[DFT (LDA)] Al2In2N3As [Pmm2, orthorhombic]: DOS near EF (about ±0.2 eV) = 0.117 states/eV per atom
[DFT-PBEsol] Ga3NPAs [P3m1, trigonal], external pressure of 5 GPa: average volume per atom = 17.0 A^3/atom
[HISS] AlYO3 [Pnma, orthorhombic], (001) biaxial strain, ε = -2.4%: calculated band gap Eg = 7.97 eV
[rev-vdW-DF2] Ga2Al2P3As [Fmm2]: average volume per atom = 21.5 A^3/atom
[DFT-r2SCAN] K2RbP [Fm-3m, cubic]: average electron effective mass = 0.19 m_0
[DFT-HSE06] CdBeSe2 [I-42d, tetragonal]: calculated band gap Eg = 2.80 eV
[DFT-r2SCAN] MoZnN2 [P6_3mc, hexagonal], (10-10) biaxial strain, ε = +3%: c-axis length = 11.75 Å, D_calc = 7.171 g cm⁻³, average nearest-neighbor distance = 2.020 Å, shortest Zn–neighbor distance in the first coordination shell = 1.938 Å, longest Zn–X distance (X = first-shell neighbor) = 2.187 Å, (10-10) out-of-plane strain = -1.567 %
[MACE-MPA-0 (machine-learned potential)] NiNaCl3 [R-3, rhombohedral]: C44 = 12.08 GPa, VRH Poisson's ratio = 0.298, longitudinal acoustic velocity (polycrystalline average) = 4.245 km s⁻¹, transverse elastic wave velocity in the polycrystal = 2.277 km s⁻¹, Debye temperature (elastic) = 269.9 K
[BEEF-vdW] Ti4SnGeAs2Te4 [I-42m], at 6 GPa: DOS near EF (about ±0.4 eV) = 0.551 states/eV per atom
[DFT-PBEsol] HfZr3Hg2 [P4mm] (remark: without LO-TO splitting): highest-frequency Γ mode without LO–TO splitting = 191 cm⁻¹
[PET-MAD-S 1.6 (machine-learned potential)] MgSr2P2 [Cmc2_1, orthorhombic]: VRH shear modulus G = 30.20 GPa, modulus of elasticity (Hill average) = 73.95 GPa, VRH Poisson's ratio = 0.224, longitudinal acoustic velocity (polycrystalline average) = 5.136 km s⁻¹, transverse elastic wave velocity in the polycrystal = 3.061 km s⁻¹, Debye temperature (elastic) = 336.5 K
[DFT-HSE06] LiNaAg2I4 [I-42m] (remark: doubtful: it includes the strain energy of another functional's geometry): excess enthalpy over a mechanical mixture of I-42m LiAg3I4 and I-42m LiNa3I4 = 1.149 meV per atom
[DFT-PBEsol] FeMn2Ge3 [Cmmm, orthorhombic]: DOS near EF (about ±0.4 eV) = 0.550 states/eV per atom, spin polarization near the Fermi level = -19.43 %, maximum site-projected spin moment = 1.940 μ_B
[DFT-r2SCAN] NaLaTiO4 [P4/nmm] (remark: without LO-TO splitting): highest-frequency Γ mode without LO–TO splitting = 914 cm⁻¹
[LAK] IrKF6 [R-3m, rhombohedral]: total magnetic moment per atom = 0.25 Bohr magnetons per atom
[GLLB-SC] CdMgSSe [R3m, rhombohedral], ε_biax = -2.25% in the (0001) plane, all other strains zero: calculated Eg^dir = 2.773 eV
[MACE-MPA-0 (machine-learned potential)] TaNbCo6 [P4/mmm]: softest optical mode frequency at q = 0 (negative if unstable) = 121.1 cm⁻¹
[DFT-PBEsol] kesterite Cu2ZnSnSe4 [I-4], +1% biaxial strain in the (100) plane: softest optical mode frequency at q = 0 (negative if unstable) = 60.01 cm⁻¹
[AM05] Zr2Ir [I4/mmm]: calculated band gap Eg = 0.00 eV [measured: Zr2Ir (I4/mcm): band gap 0 eV (a metal, no gap)]
[vdW-DF-cx] orthorhombic CuSrO2, [010], [001] shear strain component = +2.4%: DOS near EF (about ±0.2 eV) = 0.174 states/eV per atom, ΔE vs. the undeformed cell = 1.921 meV per atom, shearing stress = 1.797 GPa
[DFT-PBEsol] KRb2TeH [P4/mmm, tetragonal]: C13 = 7.55 GPa, C33 = 32.52 GPa, C44 = 11.46 GPa, VRH Poisson's ratio = 0.207, longitudinal acoustic velocity (polycrystalline average) = 2.973 km s⁻¹, transverse elastic wave velocity in the polycrystal = 1.807 km s⁻¹
[PET-MAD-S 1.6 (machine-learned potential)] NbVRu [I4mm]: C44 = 88.05 GPa, VRH Poisson's ratio = 0.305, longitudinal acoustic velocity (polycrystalline average) = 5.834 km s⁻¹, transverse elastic wave velocity in the polycrystal = 3.089 km s⁻¹, Debye temperature (elastic) = 417.3 K
[GFN1-xTB (tight binding)] Ga2Al2As2PSb [P2]: VRH shear modulus G = 27.10 GPa, modulus of elasticity (Hill average) = 71.23 GPa, highest phonon frequency at q = 0 for the cell used in the calculation = 370.0 cm⁻¹, excess enthalpy over a mechanical mixture of Cmm2 Ga2Al2As3Sb and Cmm2 Ga2Al2P3Sb = -7.969 meV per atom, VRH Poisson's ratio = 0.314, calculated Vickers hardness (empirical relation) = 4.091 GPa
[DD-RSH-CAM] Mg2SeTe [I-42d]: calculated band gap Eg = 3.64 eV